Calculated properties

compound & method & remark & forward barrier from the local minimum just before the transition state [eV] & reverse barrier from the local minimum just after the transition state [eV] \\
\hline
reaction C2H4* → CH2CH* + H* on RuAl(110) & non-spin-polarized r2SCAN+rVV10//rev-vdW-DF2 & the same calculation in rev-vdW-DF2 missed its lab check; these minima needn't be the lowest & 0.257 & 0.575 \\
scission of surface-bound CH2NH2 into surface-bound CH2 and NH2 on Pt(111) & non-spin-polarized r2SCAN+rVV10//rev-vdW-DF2 & the same calculation in rev-vdW-DF2 missed its lab check; these minima needn't be the lowest & 1.981 & 0.811 \\
reaction SiBrI3* → SiI3* + Br* on HfSi(210) & non-spin-polarized r2SCAN+rVV10//rev-vdW-DF2 & the same calculation in rev-vdW-DF2 missed its lab check; these minima needn't be the lowest & -0.002 & 0.262 \\
reaction NH* + O* → OH* + N* on tetragonal MoSi2(110) & non-spin-polarized r2SCAN+rVV10//rev-vdW-DF2 & the same calculation in rev-vdW-DF2 missed its lab check; these minima needn't be the lowest & 0.968 & 0.790 \\
the reaction CHCHCHCCH* → CHCHCCH* + CH* on NiSi(010) & non-spin-polarized r2SCAN+rVV10//rev-vdW-DF2 & the same calculation in rev-vdW-DF2 missed its lab check; these minima needn't be the lowest & 0.771 & 0.835 \\
reaction H2* + Br* → HBr* + H* on Mo5Si3(110) & non-spin-polarized r2SCAN+rVV10//rev-vdW-DF2 & the same calculation in rev-vdW-DF2 missed its lab check; these minima needn't be the lowest & 0.808 & 0.468 \\
reaction AlH2(N(CH3)3)* → AlH2* + N(CH3)3* on D023-ZrAl3(110) & non-spin-polarized r2SCAN+rVV10//rev-vdW-DF2 & the same calculation in rev-vdW-DF2 missed its lab check; these minima needn't be the lowest & 0.765 & 0.423 \\